We ran r²SCAN ΔSCF on r²SCAN+rVV10 geometries on a Ti atom (in Cl3Ti; bonded to 3 Cl, and to 2 O of the surface) of the adsorbed product of the step O-H* + TiCl4 → O-TiCl3* + HCl on hydroxylated anatase TiO2(001), with 4.7 terminal OH per nm² (coverage 0.78 per nm²) (remark: its lab check passed, but had no case like this; the real surface's full reconstruction is left out; the product may have lower forms; less sure for a transition metal in a compound) and found that its Ti 2p3/2 core-level shift with respect to the substrate line is -0.43 eV, its initial-state term of ΔEB(Ti 2p3/2) relative to the substrate line is -0.68 eV and its final-state component of the Ti 2p3/2 CLS (referenced to the substrate line) is 0.25 eV.